Computed values

formula	system	method	remark	result
N-terminated rock-salt TaN(111) / Al-terminated θ-CuAl2(110) junction	sequence from the lowest layer up, 7:3 near-coincidence of surface cells, strains within 1.6%, 17° rotation between one crystal's close-packed rows and the next's	DFT-r2SCAN	this method missed its lab check; an idealized interface; a layer is distorted or partly rebuilt; counted to the lower form of the bare face	work of adhesion of CuAl2 on TaN 1.06 J m-2
7 atomic planes of N-terminated cubic (rock-salt) TaN(111) sandwiched between two fcc Cu(111) electrodes	written from the bottom layer up, lattice-matched with 13:9:13 surface cells, strains up to 1.5%, close-packed rows misoriented by 14° at the lower interface and 14° at the upper, upper lead in the same crystal orientation as the lower	RPBE	the same calculation in r2SCAN missed its lab check; an idealized interface; a layer is distorted or partly rebuilt; counted to the lower form of the bare face	W_adh between the lower Cu slab and TaN 0.74 J m-2; Wad between the TaN and the upper Cu 0.70 J m-2